* InGa3AsBi3 in Amm2: MACE-MPA-0 (machine-learned potential) bulk elastic modulus 42 GPa
* SrFeCoSi2 in I-4m2: DFT (PBEsol) bulk elastic modulus 87 GPa